First-principles data

At the r2SCAN level, tetragonal Y5Pd2Sb (I4/mcm) shows a magnetic moment of 0.00 μB per atom.
According to r2SCAN, Mo2N (Fd-3m) has a magnetic moment of 0.00 μB per atom.
At the r2SCAN level, cubic TaNbTc2 (Fm-3m) shows a magnetic moment of 0.00 μB per atom.
According to r2SCAN+rVV10, CsCrSnS4 (Pm) has a magnetic moment of 0.00 μB per atom.
At the r2SCAN+U level, orthorhombic CrSb3O6 (Ima2) shows a magnetic moment of 0.00 μB per atom.
At the r2SCAN+U level, SrLa3MgNiO8 (Cm) (remark: the magnetic order is undecided) shows a magnetic moment of 0.00 μB per atom.
At the r2SCAN+rVV10 level, NH4B5O8·4H2O (I-4) shows a magnetic moment of 0.00 μB per atom.
At the r2SCAN level, cubic Fe4Rh3Pd (Im-3m) shows a magnetic moment of 2.06 μB per atom.
At the HSE06 level, trigonal La2PdPtBi2 (P3m1) shows a magnetic moment of 0.00 μB per atom.
According to HSE06, trigonal K2Sn2BiSb (P3m1) has a magnetic moment of 0.00 μB per atom.
According to r2SCAN+rVV10, monoclinic AlRuO4 (C2/m) has a magnetic moment of 0.00 μB per atom.
According to r2SCAN+rVV10, tetragonal MnNiGe (P4/nmm) has a magnetic moment of 1.05 μB per atom.
At the r2SCAN level, trigonal NaFe2O3 (P-3m1) shows a magnetic moment of 0.00 μB per atom.
At the r2SCAN level, alpha-V3S shows a magnetic moment of 0.00 μB per atom.
According to r2SCAN, CaMoN2 (R3m) has a magnetic moment of 0.00 μB per atom.
At the r2SCAN level, orthorhombic FeNi3B2 (Fmm2) shows a magnetic moment of 0.51 μB per atom.
At the rev-vdW-DF2 level, triclinic IBrCl2 (P-1) shows a magnetic moment of 0.00 μB per atom.
According to r2SCAN, orthorhombic Pd2Cu (Immm) has a magnetic moment of 0.00 μB per atom.
According to PBE, V2CoB6 (P6/mmm) has a magnetic moment of 0.00 μB per atom.
At the r2SCAN level, tetragonal TmOBr (P4/nmm) (remark: 4f moments left out) shows a magnetic moment of 0.00 μB per atom.
At the r2SCAN level, orthorhombic CrFe2SnGe2 (Amm2) shows a magnetic moment of 1.01 μB per atom.
According to r2SCAN, monoclinic Li4NiTeO6 (C2/m) has a magnetic moment of 0.00 μB per atom.
According to r2SCAN+U+rVV10, triclinic NiMn(OH)6 (P1) has a magnetic moment of 0.00 μB per atom.
At the PBEsol level, rhombohedral SrPr3IrP3 (R-3m) (remark: 4f moments left out) shows a magnetic moment of 0.00 μB per atom.
At the PBE level, hexagonal LiBaMnO4 (P63) shows a magnetic moment of 0.00 μB per atom.
According to HSEsol, BaAgScTe3 (Cmcm) has a magnetic moment of 0.00 μB per atom.
According to PBE, trigonal Ba2YbF6 (P-3m1) has a magnetic moment of 0.00 μB per atom.
According to r2SCAN+U, monoclinic KCuMn2O6 (C2/m) (remark: the magnetic order is undecided) has a magnetic moment of 0.40 μB per atom.
According to r2SCAN, EuNi4Cu (Cmmm) has a magnetic moment of 0.87 μB per atom.
At the HSE06 level, rhombohedral CsCa(NO2)3 (R3) shows a magnetic moment of 0.00 μB per atom.
At the r2SCAN level, ScTiO3 (R3c) shows a magnetic moment of 0.20 μB per atom.
According to r2SCAN, Ca4Fe3CrO8 (P-42m) has a magnetic moment of 0.00 μB per atom.